Calculated properties

When SnCd2Cs2Te4 (C2/m, monoclinic) (-3% uniaxial strain along [100]) is calculated with r2SCAN (remark: without LO-TO splitting), the highest zone-center phonon frequency is 161 cm⁻¹. When HgCdTe2 (R3m, rhombohedral) is calculated with r2SCAN, the lowest optical phonon at the zone centre (negative if imaginary) is 17.96 cm⁻¹.